DFT results

At the HSE06 hybrid DFT level, rhombohedral ordered MgTe₀.₅Se₀.₅ in R3m shows a theoretical band gap of 2.63 eV.
At the GW (G₀W₀@r2SCAN) level, monoclinic ZrAg₂Te₃ in C2/m (start: r²SCAN) shows a theoretical band gap of 0.92 eV.